Computed values

Within HSE06+D3, WIBr2 (space group Amm2, No. 38) is found to have a calculated VBM–CBM gap of 1.86 eV.
Within HSE06, CsPbIBr2 (space group P4/mmm) is found to have a calculated VBM–CBM gap of 1.86 eV.
Within r2SCAN+rVV10, BaGe2S5 (space group P31m, No. 157) is found to have a calculated VBM–CBM gap of 1.85 eV.
Within HSE06, Li2MgHfO4 (space group P2/m) is found to have a calculated VBM–CBM gap of 5.60 eV.
Within LDA, AcZn2GeSi (space group I4mm, No. 107) is found to have a calculated VBM–CBM gap of 0.00 eV.
Within r2SCAN, ZnThN2 (space group Pna21, No. 33) is found to have a calculated VBM–CBM gap of 0.98 eV.
Sr2MgUO6 (space group I4/m, No. 87) was studied in HSE06, where its calculated VBM–CBM gap equals 4.04 eV.
Within r2SCAN+rVV10, SrRu2P2 (space group I4/mmm, No. 139) is found to have a calculated VBM–CBM gap of 0.00 eV.